K3CeAc2O6 (space group C2/m, #12) by r2SCAN+U shifted to the HSE06 gap => refractive index at long wavelengths 1.82, electronic permittivity 3.30, refractive index at 589 nm 1.85, birefringence at long wavelengths 0.078, birefringence at 589 nm 0.086, onset of direct absorption at 1 per μm 3.30 eV
Tl2CeSbS4 (space group Imma, #74) by r2SCAN+rVV10 shifted to the HSE06 gap => refractive index at long wavelengths 3.33, electronic permittivity 11.1, refractive index at 589 nm 3.83, birefringence at long wavelengths 0.201, birefringence at 589 nm 0.023, onset of direct absorption at 1 per μm 0.85 eV
BaCmCl5 (space group C2/c, #15) by r2SCAN+rVV10 shifted to the HSE06 gap => refractive index at long wavelengths 1.86, electronic permittivity 3.44, refractive index at 589 nm 1.88, birefringence at long wavelengths 0.036, birefringence at 589 nm 0.038, Abbe number 45
LiTi3Cl8 (space group Cm, #8) by r2SCAN+U+rVV10 shifted to the HSE06 gap => refractive index at long wavelengths 2.26, electronic permittivity 5.12, refractive index at 589 nm 1.71, birefringence at long wavelengths 1.024, birefringence at 589 nm 0.923, onset of direct absorption at 1 per μm 1.03 eV
C8H20NiO8 (space group P-1, #2) by r2SCAN+rVV10 shifted to the HSE06 gap => refractive index at long wavelengths 1.55, electronic permittivity 2.41, refractive index at 589 nm 1.56, birefringence at long wavelengths 0.101, birefringence at 589 nm 0.105, Abbe number 78
USn2F8 (space group C2/m, #12) by r2SCAN+rVV10 shifted to the HSE06 gap => refractive index at long wavelengths 1.75, electronic permittivity 3.05, refractive index at 589 nm 1.77, birefringence at long wavelengths 0.025, birefringence at 589 nm 0.029, Abbe number 45
Na2SiTeO6 (space group R3, #146) by r2SCAN shifted to the HSE06 gap => refractive index at long wavelengths 1.73, electronic permittivity 2.98, refractive index at 589 nm 1.75, birefringence at long wavelengths 0.078, birefringence at 589 nm 0.085, Abbe number 50
CaSc2S4 (space group Fd-3m, #227) by r2SCAN shifted to the HSE06 gap => refractive index at long wavelengths 2.30, electronic permittivity 5.31, refractive index at 589 nm 2.44, Abbe number 12, onset of direct absorption at 1 per μm 3.24 eV, computed onset above band gap 0.18 eV